When the (011) surface of Tl4In2Se5 in Pna21 is calculated with r2SCAN+rVV10 (remark: perhaps lowered by a distortion), the surface formation energy is 0.3 J/m2.
When trigonal VHf$_4$C$_3$As$_2$ in P$\bar{3}$m1, no. 164 is calculated with GGA-PBEsol, the volumetric mass density is 11.26 g/cm3, the ΔE vs. competing phases is 30 meV atom⁻¹ and the electronic density of states at the Fermi level N(E$_F$) is 0.45 per eV per atom.